Simulation summary

Task: estimate the DFT-PBEsol result for ZnSiN2 in R3m (-1.6% biaxial strain in the (0001) plane).
Answer: strain along the (0001) plane normal 0.838 %

Task: estimate the DFT-PBEsol result for HfZr$_3$Nb$_2$N$_6$ in P3m1 (-0.5% (0001) biaxial strain).
Answer: strain along the (0001) plane normal 0.450 %

Task: estimate the DFT-PBE result for Co$_2$IrNiAs$_2$ in P$\bar{6}$2m (-2% (0001) biaxial strain).
Answer: strain along the (0001) plane normal 4.135 %

Q: What does rev-vdW-DF2 give for Ge$_2$InSbTe$_5$ in P$\bar{3}$m1 (+0.8% (0001) biaxial strain)?
A: The strain along the (0001) plane normal is -0.861 %.

Q: What does DFT-r2SCAN give for Hf2Zr2C3N in R-3m (+1% biaxial strain in the (0001) plane)?
A: The strain along the (0001) plane normal is -0.477 %.

Q: What does DFT-PBEsol give for LaPt5 in P6/mmm (-1.5% biaxial strain in the (0001) plane)?
A: The strain along the (0001) plane normal is 1.041 %.

Q: What does DFT-PBE give for Al2PAs in R3m (-1.2% biaxial strain in the (0001) plane)?
A: The strain along the (0001) plane normal is 0.613 %.

Task: estimate the DFT-PBEsol result for TaSiC2 in P63mc (+2.25% biaxial strain in the (0001) plane).
Answer: strain along the (0001) plane normal -1.224 %

Q: What does rev-vdW-DF2 give for Ge$_2$Bi$_2$Te$_5$ in R3m (+1% (0001) biaxial strain)?
A: The strain along the (0001) plane normal is -0.861 %.

Task: estimate the PBE+D3(BJ) result for Bi$_6$TeSe$_5$ in P3m1 (-1.5% (0001) biaxial strain).
Answer: strain along the (0001) plane normal 1.781 %

Q: What does DFT-PBE give for Rh6PbGe in P-6m2 (-1.2% biaxial strain in the (0001) plane)?
A: The strain along the (0001) plane normal is 0.936 %.

Task: estimate the PBE+D3(BJ) result for tungsten sulfide selenide in P$\bar{6}$m2 (-2.4% (0001) biaxial strain).
Answer: strain along the (0001) plane normal 0.862 %